First-principles data

We ran r²SCAN+SOC on lanthanum diarsenide (LaAs2) (P2_1/c) (remark: The undoped crystal's own electrons and holes change the coefficient by 10 μV/K or more up to 10¹⁸ per cm³ at 300 K, up to 10¹⁹ at 600 K and up to 10²⁰ at 900 K, and the second set's often at heavier doping and lower temperature too. Those values, of which some even have their sign reversed, hang on the gap, and on giving electrons and holes the same relaxation time. r2SCAN usually makes a gap too narrow. HSE06 gives these bands a gap of 0.37 eV) and found that its intrinsic σ/τ along the most conductive axis at 300 K is 0.015 ×10¹⁸ per Ω m s, its intrinsic σ/τ along the most conductive axis at 600 K is 0.63 ×10¹⁸ per Ω m s, its intrinsic σ/τ along the most conductive axis at 900 K is 2.7 ×10¹⁸ per Ω m s, its electrical conductivity divided by relaxation time (undoped, second-best conducting axis, 300 K) is 0.010 ×10¹⁸ per Ω m s, its electrical conductivity divided by relaxation time (undoped, second-best conducting axis, 600 K) is 0.43 ×10¹⁸ per Ω m s and its electrical conductivity divided by relaxation time (undoped, second-best conducting axis, 900 K) is 1.9 ×10¹⁸ per Ω m s.